Task: estimate the r²SCAN on HSE06 geometries result for B_Si-K_i in alpha-quartz silicon dioxide (charge +1, spin 1/2, about C1 symmetry, nucleus: K with 7 O at 2.44 to 2.93 Å, part of the defect, 2.44 Å from the atom with the most spin) (remark: the isotropic part lacks core polarization).
Answer: isotropic ³⁹K hyperfine coupling a -2.04 MHz and axial ³⁹K hyperfine coupling b (A∥ = a + 2b) 0.12 MHz